Simulation summary

Crystal & Case & Functional & Remark & Isotope ratio of diffusion coefficients DH/DD at T = 100 °C & Isotope ratio of diffusion coefficients DH/DD at T = 200 °C & Isotope ratio of diffusion coefficients DH/DD at T = 300 °C & Isotope ratio of diffusion coefficients DH/DD at T = 400 °C \\
\hline
interstitial H in amorphous In-Sn-Zn oxide (In:Sn:Zn = 4:1:1) & 150-atom sample no. 5 & r²SCAN + transition-state theory & a learned potential made the glass; not checked against measurements & 2.7 & 2.0 & 1.7 & 1.6 \\
interstitial H in amorphous In-Ga-Sn oxide (In:Ga:Sn = 4:1:1) & 155-atom sample no. 6 & r²SCAN + transition-state theory & a learned potential made the glass; not checked against measurements & 0.9 & 1.0 & 1.0 & 1.0 \\
interstitial hydrogen in amorphous indium–gallium–tin–zinc oxide, In:Ga:Sn:Zn = 2:1:1:2 & 145-atom sample no. 3 & r²SCAN + transition-state theory & a learned potential made the glass; not checked against measurements & 2.6 & 1.9 & 1.7 & 1.6 \\